Simulation summary

(11-20) rhombohedral Li3InGa surface (R3m), 9.2 Å thick
functional: PBE
remark: doubtful
electronic DOS in a window of about ±0.2 eV centered on the Fermi energy: 0.304 states/eV per atom

LiAg, (110)-oriented slab, ≈11 Å thick, Li → Y substitution at the outermost Li sites
functional: PBEsol
electronic DOS in a window of about ±0.2 eV centered on the Fermi energy: 0.688 states/eV per atom

(100) orthorhombic PtNiSi2 surface (Pmn21), 5.2 Å thick
functional: r2SCAN
electronic DOS in a window of about ±0.2 eV centered on the Fermi energy: 0.421 states/eV per atom

(110) tetragonal NbMoCr2N2 surface (P4mm), 6.4 Å thick
functional: PBEsol
remark: doubtful
electronic DOS in a window of about ±0.2 eV centered on the Fermi energy: 0.803 states/eV per atom

4H-NbSe2, freestanding sheet, 5L
functional: LDA
electronic DOS in a window of about ±0.2 eV centered on the Fermi energy: 0.875 states/eV per atom

tetragonal VTaO4 (I-4m2)
functional: PBE
electronic DOS in a window of about ±0.2 eV centered on the Fermi energy: 0.381 states/eV per atom
DOS spin polarization near EF: 89.78 %
largest on-site spin moment: 2.045 Bohr magnetons

(001) monoclinic AgAl5 surface (P2/m), 13.9 Å thick
functional: r2SCAN
electronic DOS in a window of about ±0.2 eV centered on the Fermi energy: 0.405 states/eV per atom

LaTiGe2 (Cmcm), (001) surface, 10.4 Å film
functional: LDA
electronic DOS in a window of about ±0.2 eV centered on the Fermi energy: 1.031 states/eV per atom